cubic scandium oxide, Mn interstitial defect by DD-RSH-CAM (remark: this charge state isn't settled) => distance from the Mn atom to its nearest neighbour, O (charge +4) 1.89 Å, distance from the Mn atom to its nearest neighbour, O (charge +3) 1.92 Å, distance from the Mn atom to its nearest neighbour, O (charge +2) 2.12 Å, distance from the Mn atom to its nearest neighbour, O (charge +1) 2.15 Å, distance from the Mn atom to its nearest neighbour, O (charge 0) 2.18 Å, distance from the Mn atom to its nearest neighbour, O (charge -1) 1.94 Å
HfSiO4 (I41/amd), Mn on Si's site by HSE06 hybrid DFT => distance from the Mn atom to its nearest neighbour, O (charge -1) 1.81 Å, displacement of the Mn atom from the lattice site (charge -1) 0.00 Å, distance from the Mn atom to its nearest neighbour, O (charge -2) 1.90 Å, displacement of the Mn atom from the lattice site (charge -2) 0.00 Å
macedonite (lead titanate), Mn dopant on a Pb site by r2SCAN meta-GGA (remark: this charge state isn't settled) => distance from the Mn atom to its nearest neighbour, O (charge 0) 1.89 Å, displacement of the Mn atom from the lattice site (charge 0) 1.34 Å